Simulation summary

1. Pd2CoFeAs2 (space group P-4m2): r²SCAN (remark: the magnetic order is undecided) total magnetic moment per atom 0.00 Bohr magnetons per atom
2. Ni2Zr5Th (space group Cm): r²SCAN total magnetic moment per atom 0.00 Bohr magnetons per atom
3. LiK2RbGe3Si (space group Pmn2_1): r²SCAN total magnetic moment per atom 0.00 Bohr magnetons per atom
4. PdNi4 (space group Cm): r2SCAN+rVV10 total magnetic moment per atom 0.68 Bohr magnetons per atom
5. Zn6MoNb2 (space group Cmc2_1): r²SCAN total magnetic moment per atom 0.00 Bohr magnetons per atom
6. Sb2B3N3TeI (space group R32): r2SCAN+rVV10 total magnetic moment per atom 0.00 Bohr magnetons per atom
7. PtLa2O5 (space group P2_1/c): r²SCAN total magnetic moment per atom 0.00 Bohr magnetons per atom
8. Ta2In2O5 (space group Amm2): r²SCAN total magnetic moment per atom 0.00 Bohr magnetons per atom
9. PtRh11CrMo3 (space group Amm2): GGA-PBEsol (remark: the magnetic order is undecided) total magnetic moment per atom 0.00 Bohr magnetons per atom
10. Co2F7 (space group C2/c): r2SCAN+U (remark: the magnetic order is undecided) total magnetic moment per atom 0.11 Bohr magnetons per atom
11. Co5Si3 (space group P6_3/mcm): r²SCAN total magnetic moment per atom 0.59 Bohr magnetons per atom
12. Li3B4H15 (space group P1): r²SCAN total magnetic moment per atom 0.00 Bohr magnetons per atom
13. Zn3Mo2N4 (space group P31m): r²SCAN total magnetic moment per atom 0.00 Bohr magnetons per atom
14. GeBPO5 (space group P2_1/c): r2SCAN+rVV10 total magnetic moment per atom 0.00 Bohr magnetons per atom
15. CdInSbTe (space group R3m): r2SCAN+rVV10 total magnetic moment per atom 0.00 Bohr magnetons per atom
16. Be16Co3Fe4V (space group P-43m): r²SCAN total magnetic moment per atom 0.52 Bohr magnetons per atom